Within DFT (r2SCAN), V2Ru3Zn (space group P4/mmm) is found to have a quadrupole coupling size (Zn) of 2.34 MHz and a highest NQR line (Zn) of 0.703 MHz.

Within r2SCAN+rVV10, Ba2RuIrSi2 (space group P-4m2) is found to have a quadrupole coupling size (Ru) of 73.5 MHz, a highest NQR line (Ru) of 22.0 MHz, a field gradient Vzz (Si) of 0.84 ×10²¹ V/m² and a field gradient's asymmetry (Si) of 0.70.

K2LiAl3F12 (space group R-3m) was studied in DFT (r2SCAN), where its quadrupole coupling size (Li) equals 0.054 MHz, its highest NQR line (Li) equals 0.027 MHz, its field gradient Vzz (Al) equals -2.74 ×10²¹ V/m², its field gradient's asymmetry (Al) equals 0.02, its quadrupole coupling size (Al) equals 9.71 MHz and its highest NQR line (Al) equals 2.91 MHz.

tetragonal EuZnSbF (space group No. 129) was studied in DFT (r2SCAN), where its quadrupole coupling size (Zn) equals 4.05 MHz, its highest NQR line (Zn) equals 1.22 MHz, its field gradient Vzz (Sb) equals 1.36 ×10²¹ V/m², its field gradient's asymmetry (Sb) equals 0.11, its quadrupole coupling size (Sb) equals 17.8 MHz and its highest NQR line (Sb) equals 5.33 MHz.

Within DFT (r2SCAN), tetragonal Ta2MoPd (space group No. 123) is found to have a quadrupole coupling size (Mo) of 3.01 MHz, a highest NQR line (Mo) of 0.903 MHz, a field gradient Vzz (Pd) of -5.70 ×10²¹ V/m², a field gradient's asymmetry (Pd) of 0.00, a quadrupole coupling size (Pd) of 91.0 MHz and a highest NQR line (Pd) of 27.3 MHz.

trigonal RbInVBr6 (space group No. 163) was studied in r2SCAN+U+rVV10, where its quadrupole coupling size (In) equals 8.65 MHz, its highest NQR line (In) equals 1.44 MHz, its field gradient Vzz (V) equals 0.21 ×10²¹ V/m², its field gradient's asymmetry (V) equals 0.10, its quadrupole coupling size (V) equals 0.260 MHz and its highest NQR line (V) equals 0.056 MHz.

orthorhombic BaPtZn2Ga (space group No. 44) was studied in DFT (r2SCAN), where its quadrupole coupling size (Ga) equals 20.9 MHz and its highest NQR line (Ga) equals 10.4 MHz.

RhTe6I3 (space group R-3c) was studied in r2SCAN+rVV10, where its quadrupole coupling size (I) equals 611 MHz and its highest NQR line (I) equals 181 MHz.